{"compound": "Si vacancy with added 3 H near the interface of HfO2/SiO2 on Si0.75Ge0.25(001) strained to Si", "system": "3.1 Å from interface 1 into the Si₀.₇₅Ge₀.₂₅, whose upper (001) face abuts SiO₂", "method": "HSE06", "remark": "one site in one model; not checked against measurements", "binding energy (positive if bound) relative to 3 separate atoms of interstitial H 6.6 Å into the Si0.75Ge0.25 (Fermi level at the VBM of Si0.75Ge0.25) [eV]": 5.76}